compound; space group; theory; ΔH_f [eV per atom]; measured
NaSe; P6̄2m; r2SCAN; -0.98; formation enthalpy -194.2 kJ/mol